First-principles data

anti-CdI2-type dititanium monoxide, r2SCAN-relaxed structure; HSE06 + Boltzmann transport with a constant mean free path (remark: the same calculation in r2SCAN missed its lab check; a component's sign depends on the scattering that is assumed); ordinary weak-field Hall coefficient at 295 K (negative if electron-like) (field along a): -3.85 ×10⁻¹⁰ m³/C; ordinary weak-field Hall coefficient at 295 K (negative if electron-like) (field along c): 0.330 ×10⁻¹⁰ m³/C; ordinary weak-field Hall coefficient at 295 K (negative if electron-like) (averaged over directions): -2.46 ×10⁻¹⁰ m³/C
9R elemental lithium, r2SCAN-relaxed structure; LAK + Boltzmann transport with a constant mean free path (remark: the same calculation in r2SCAN missed its lab check); ordinary weak-field Hall coefficient at 295 K (negative if electron-like) (field along a): -1.08 ×10⁻¹⁰ m³/C; ordinary weak-field Hall coefficient at 295 K (negative if electron-like) (field along c): -0.708 ×10⁻¹⁰ m³/C; ordinary weak-field Hall coefficient at 295 K (negative if electron-like) (averaged over directions): -0.955 ×10⁻¹⁰ m³/C
CrB-type ZrNi, at the r2SCAN equilibrium geometry, lattice constants ordered a < c < b; PBEsol + Boltzmann transport with a constant mean free path (remark: the same calculation in r2SCAN missed its lab check; the lattice has imaginary phonons at 295 K in one or more functionals; a component's sign depends on the scattering that is assumed); ordinary weak-field Hall coefficient at 295 K (negative if electron-like) (field along a): 0.474 ×10⁻¹⁰ m³/C; ordinary weak-field Hall coefficient at 295 K (negative if electron-like) (field along b): 0.693 ×10⁻¹⁰ m³/C; ordinary weak-field Hall coefficient at 295 K (negative if electron-like) (field along c): -1.58 ×10⁻¹⁰ m³/C; ordinary weak-field Hall coefficient at 295 K (negative if electron-like) (averaged over directions): -0.138 ×10⁻¹⁰ m³/C
tetragonal LaOs₂Si₂ in I4/mmm, r2SCAN-relaxed structure; r2SCAN with spin–orbit coupling + Boltzmann transport with a constant relaxation time (remark: the same calculation in r2SCAN missed its lab check on Hall coefficients for a constant mean free path; so anisotropic that a polycrystal's value can lie far from the mean); ordinary weak-field Hall coefficient at 295 K (negative if electron-like) (field along a): 3.90 ×10⁻¹⁰ m³/C; ordinary weak-field Hall coefficient at 295 K (negative if electron-like) (field along c): 4.68 ×10⁻¹⁰ m³/C; ordinary weak-field Hall coefficient at 295 K (negative if electron-like) (averaged over directions): 4.16 ×10⁻¹⁰ m³/C
Sr3Ir4Sn4 in I-43m, r2SCAN structure; LAK + Boltzmann transport with a constant mean free path (remark: the same calculation in r2SCAN missed its lab check; the mean Hall coefficient's sign depends on the scattering that is assumed); ordinary weak-field Hall coefficient at 295 K (negative if electron-like): 1.69 ×10⁻¹⁰ m³/C
hexagonal TaReSi in P6̄2m, r2SCAN-relaxed structure; PBEsol + Boltzmann transport with a constant mean free path (remark: the same calculation in r2SCAN missed its lab check; the mean Hall coefficient's sign depends on the scattering that is assumed; may not be converged); ordinary weak-field Hall coefficient at 295 K (negative if electron-like) (field along a): 1.65 ×10⁻¹⁰ m³/C; ordinary weak-field Hall coefficient at 295 K (negative if electron-like) (field along c): -0.079 ×10⁻¹⁰ m³/C; ordinary weak-field Hall coefficient at 295 K (negative if electron-like) (averaged over directions): 1.07 ×10⁻¹⁰ m³/C
SrPd2Ge2 in I4/mmm, r2SCAN structure; LAK + Boltzmann transport with a constant mean free path (remark: the same calculation in r2SCAN missed its lab check); ordinary weak-field Hall coefficient at 295 K (negative if electron-like) (field along a): 0.221 ×10⁻¹⁰ m³/C; ordinary weak-field Hall coefficient at 295 K (negative if electron-like) (field along c): 0.806 ×10⁻¹⁰ m³/C; ordinary weak-field Hall coefficient at 295 K (negative if electron-like) (averaged over directions): 0.416 ×10⁻¹⁰ m³/C
ScNi4Sn in F-43m, r2SCAN structure; PBEsol + Boltzmann transport with a constant mean free path (remark: the same calculation in r2SCAN missed its lab check); ordinary weak-field Hall coefficient at 295 K (negative if electron-like): -0.454 ×10⁻¹⁰ m³/C